First-principles data

| crystal | system | method | remark | transition level above valence band of Al0.25Ga0.75N (+2/+1) [eV] | transition level above valence band of Al0.25Ga0.75N (+1/-1) [eV] |
|---|---|---|---|---|---|
| nitrogen on the oxygen site near the Al$_2$O$_3$/Al$_{0.25}$Ga$_{0.75}$N(0001) interface | amorphous Al$_2$O$_3$ on Al$_{0.25}$Ga$_{0.75}$N(0001) (Ga face), interface no. 1, 2.8 Å from the interface into the Al$_2$O$_3$, site with 4 Al nearest neighbours | HISS | one site in one model; includes a wider rearrangement of the stack; its depth differs with its charge; the same calculation in HSE06 missed its lab check | 1.22 | 2.00 |